DFT results

Calculations on a (112)-oriented surface of tetragonal PrNd₃ (space group I4/mmm, #139) with r2SCAN yield a γ_surf of 0.9 J m⁻². Calculations on a (0001)-oriented surface of trigonal HfZn₃ (space group P3̄m1, #164) with r2SCAN yield a γ_surf of 1.6 J m⁻². Calculations on a (011̄8)-oriented surface of rhombohedral CaNi₃GeO₈ (space group R3̄m, #166) with r2SCAN yield a γ_surf of 0.8 J m⁻². Calculations on a (110)-oriented surface of monoclinic FeNiSbAs (space group P2₁/m, #11) with r2SCAN yield a γ_surf of 0.8 J m⁻². With r2SCAN, we obtain for a (311)-oriented surface of cubic Mg₃Co₂Ru (space group Fd3̄m, #227) a γ_surf of 1.5 J m⁻². Calculations on a (210)-oriented surface of cubic Mo₃Mn (space group Pm3̄n, #223) with r2SCAN yield a γ_surf of 2.9 J m⁻². With r2SCAN, we obtain for the (310) surface of HfSiO4 (space group I41/amd) a γ_surf of 1.4 J m⁻². Calculations on a (011̄5)-oriented surface of rhombohedral Ta₃B (space group R3̄c, #167) with r2SCAN yield a γ_surf of 2.8 J m⁻². With r2SCAN+rVV10, we obtain for the (301) surface of PCl5 (space group P4/nmm) (remark: perhaps lowered by a distortion) a γ_surf of 0.2 J m⁻². Calculations on the (10-1) surface of KHgSn (space group C2/m) with r2SCAN+rVV10 yield a γ_surf of 0.3 J m⁻². With r2SCAN+rVV10, we obtain for a (101̄0)-oriented surface of trigonal ScZr₂NbFe₈ (space group P3m1, #156) a γ_surf of 2.5 J m⁻². With r2SCAN+rVV10, we obtain for a (101)-oriented surface of monoclinic As₂Se₂S (space group C2/m, #12) a γ_surf of 0.2 J m⁻². Calculations on a (011̄8)-oriented surface of rhombohedral CdInSbTe (space group R3m, #160) with r2SCAN+rVV10 yield a γ_surf of 0.4 J m⁻². With r2SCAN, we obtain for a (100)-oriented surface of tetragonal KFe₄N₄ (space group I4/m, #87) a γ_surf of 0.9 J m⁻². Calculations on the (001) surface of TaMn (space group P4/nmm) with r2SCAN yield a γ_surf of 1.6 J m⁻². Calculations on a (321)-oriented surface of cubic Nb₆VGe (space group Pm3̄, #200) with r2SCAN yield a γ_surf of 2.5 J m⁻². Calculations on a (101̄2)-oriented surface of hexagonal CoNiGe (space group P6₃/mmc, #194) with r2SCAN yield a γ_surf of 1.5 J m⁻². With r2SCAN+rVV10, we obtain for a (010)-oriented surface of orthorhombic Mn₃AgAsTe₂ (space group Imm2, #44) a γ_surf of 0.7 J m⁻². With r2SCAN, we obtain for the (114) surface of K5AgS2 (space group I4/mcm) a γ_surf of 0.2 J m⁻². Calculations on a (100)-oriented surface of orthorhombic Sr₃Sc₂O₆ (space group Cmcm, #63) with r2SCAN yield a γ_surf of 0.9 J m⁻². Calculations on a (112)-oriented surface of tetragonal KGaSe₂ (space group I4̄m2, #119) with r2SCAN+rVV10 yield a γ_surf of 0.5 J m⁻². With r2SCAN, we obtain for a (001)-oriented surface of tetragonal LaFe₅P₃ (space group P4mm, #99) a γ_surf of 1.0 J m⁻². With r2SCAN, we obtain for a (010)-oriented surface of monoclinic Na₄Ga₂S₅ (space group P2₁/c, #14) a γ_surf of 0.4 J m⁻². Calculations on the (100) surface of Zr3B2P8O24F10 (space group P-1) with r2SCAN+rVV10 yield a γ_surf of 0.1 J m⁻².